First-principles data

orthorhombic intermetallic LaY3Au2 (Pmc21) was studied in r²SCAN, where its nearest neighbours (Y–Au) equals 2.87 Å and its nearest neighbours (La–Au) equals 3.03 Å. Tl2BiSbTe4 (P2/m) was studied in r2SCAN+rVV10, where its nearest neighbours (Sb–Te) equals 3.10 Å, its nearest neighbours (Bi–Te) equals 3.14 Å and its nearest neighbours (Tl–Te) equals 3.35 Å. monoclinic SrNi(CN)4·5H2O (C2/m) was studied in r2SCAN+rVV10, where its nearest neighbours (O–H) equals 0.97 Å, its nearest neighbours (C–N) equals 1.16 Å, its nearest neighbours (Ni–C) equals 1.81 Å and its nearest neighbours (Sr–O) equals 2.60 Å. Within r²SCAN, trigonal intermetallic MnAuSn2 (P-3m1) is found to have a nearest neighbours (Mn–Au) of 2.71 Å and a nearest neighbours (Au–Sn) of 2.84 Å. Within r²SCAN, cubic rubidium silver indium fluoride Rb2AgInF6 (Fm-3m) is found to have a nearest neighbours (In–F) of 2.07 Å, a nearest neighbours (Ag–F) of 2.39 Å and a nearest neighbours (Rb–F) of 3.16 Å. triclinic BaSiO3 (P-1) was studied in r²SCAN, where its nearest neighbours (Si–O) equals 1.60 Å and its nearest neighbours (Ba–O) equals 2.59 Å. Within r2SCAN+rVV10, monoclinic rubidium telluride RbTe6 (C2/c) is found to have a nearest neighbours (Te–Te) of 2.79 Å and a nearest neighbours (Rb–Te) of 3.69 Å. Within r²SCAN, LaTi2Pt2 (I4/mmm) is found to have a nearest neighbours (Ti–Pt) of 2.56 Å and a nearest neighbours (La–Pt) of 3.40 Å. Cs2PoO3 (P-3) was studied in r2SCAN+rVV10, where its nearest neighbours (Po–O) equals 1.97 Å and its nearest neighbours (Cs–O) equals 3.01 Å. Within r²SCAN, tetragonal intermetallic BaLa5 (P4/mmm) is found to have a nearest neighbours (La–La) of 3.66 Å and a nearest neighbours (Ba–Ba) of 3.82 Å. hexagonal lanthanum palladium antimonide LaPdSb (P63/mmc) was studied in r2SCAN+rVV10, where its nearest neighbours (Pd–Sb) equals 2.66 Å, its nearest neighbours (La–Pd) equals 3.30 Å and its nearest neighbours (La–Sb) equals 3.32 Å. tetragonal intermetallic TaCo2Al5 (I4/mmm) was studied in r²SCAN, where its nearest neighbours (Co–Al) equals 2.38 Å and its nearest neighbours (Ta–Al) equals 2.75 Å.